According to DFT (PBEsol), ordered SrPdSi0.5Ge2.5 (Amm2) has a cell volume per atom of 19.9 Å³/atom.
According to r2SCAN meta-GGA, Sc3Al2Ga2N7 (R3m) has a directional harmonic mean hole mass ⟨1/mh*⟩⁻¹ of 0.694 m0.
At the r2SCAN+SOC level, rock-salt gallium(III) arsenide (Fm-3m) (on the lattice of GaP) shows a mean density of states in a window of roughly ±0.2 eV centred on EF of 0.439 states/eV per atom and an average vF of 9.804 10⁵ m/s.
At the HSE06 hybrid DFT level, Zr3Pt2NiGe3 (P3m1) (+1% biaxial strain in the (11-20) plane) shows a cell volume per atom of 18.7 Å³/atom.
At the OFR2 level, Fe5Pt4Co (P4/mmm) shows a magnetic moment of 1.81 Bohr magnetons per atom.
According to r2SCAN meta-GGA, InGaS3 (P6_1) (at 4.5 GPa) (remark: doubtful: two programs disagree under PBEsol) has a directional harmonic mean hole mass ⟨1/mh*⟩⁻¹ of 1.723 m0.
According to DFT (PBEsol), Zr2MnCu (I4/mmm) has a computed Eg of 0.00 eV.
At the HSE06 hybrid DFT level, a sheet of WMoO6 (+1.6% biaxial strain in its plane) shows a computed smallest valence-to-conduction band gap at the same k-point of 4.088 eV, a directional harmonic mean hole mass ⟨1/mh*⟩⁻¹ of 1.148 m0, a strain energy of 4.651 meV/atom and a mean in-plane 2D stress (positive = tensile) of 2.879 N/m.
At the DFT (PBEsol) level, VIn4 (Im-3m) shows a magnetic moment of 0.18 Bohr magnetons per atom.
At the MACE-MPA-0 (machine-learned potential) level, BaMg2LaFe (P4/mmm) (-1% biaxial strain in the (001) plane) shows a cell volume per atom of 28.8 Å³/atom.
At the r2SCAN meta-GGA level, Fe3Pd2Ni (Imma) shows a magnetic moment of 1.75 Bohr magnetons per atom.
According to r2SCAN meta-GGA, GeSi11 (P31m) has a cell length a of 6.653 angstrom, a cell length c of 6.355 angstrom, a density of 2.602 g/cm3 and a ⟨dNN⟩ of 2.353 angstrom.
At the HSEsol level, Sr2In6Pb (P-3m1) shows a computed Eg of 0.00 eV.
At the rMS-RPBEl level, ordered Sn0.5Si3.5C (Imm2) shows a mean density of states in a window of roughly ±0.2 eV centred on EF of 0.210 states/eV per atom.
At the PET-OMat-S (machine-learned potential) level, FeCuSb2O6 (R3) shows an arithmetic mean of the Voigt and Reuss shear moduli of 40.42 GPa, an aggregate Young's modulus Y (VRH) of 98.84 GPa, an elastic stiffness coefficient c11 of 190.3 GPa, an elastic stiffness coefficient c12 of 75.95 GPa, an elastic stiffness coefficient c13 of 18.16 GPa and an elastic stiffness coefficient c33 of 54.10 GPa.
According to HSE06 hybrid DFT, MgGaAlS3Se (P1) has a cell length a of 5.557 angstrom, a unit-cell edge length b of 5.630 angstrom, a cell length c of 6.436 angstrom, a density of 3.049 g/cm3 and a ⟨dNN⟩ of 2.308 angstrom.